GGA-PBEsol gives an isolated sheet of Sb6STe8 a lattice parameter a of 4.191 angstrom, a length of lattice vector b of 21.83 angstrom, a mean NN distance of 2.972 angstrom, an out-of-plane distance between the outermost atoms of 7.294 angstrom, a minimum first-shell coordination distance d_min of Sb of 2.920 angstrom and a longest Sb–neighbour distance in the first coordination sphere of 3.119 angstrom.

PBE+D3(BJ) gives SbVSe4 [P-6m2] (under biaxial strain of +1% in the (0001) plane) a lattice parameter a of 3.503 angstrom, a cell parameter along the c axis of 12.74 angstrom, a density ρ of 5.993 g/cm^3, a mean NN distance of 2.661 angstrom, a minimum first-shell coordination distance d_min of Se of 2.542 angstrom and a longest Se–neighbour distance in the first coordination sphere of 2.780 angstrom.

GGA-PBE gives HfSc6MgO12 [C2] a lattice parameter a of 11.71 angstrom, a length of lattice vector b of 9.160 angstrom, a cell parameter along the c axis of 5.802 angstrom, a density ρ of 3.888 g/cm^3, a mean NN distance of 1.995 angstrom and an angle between the a and c axes of the conventional cell of 114.2 degrees.

GGA-PBEsol predicts that ordered W0.5Mo0.5O3 [P4/nmm] (ordering with P4/nmm symmetry, 100% of pairs unlike) has a lattice parameter a of 5.287 angstrom, a cell parameter along the c axis of 7.977 angstrom, a density ρ of 5.596 g/cm^3 and a mean NN distance of 1.810 angstrom.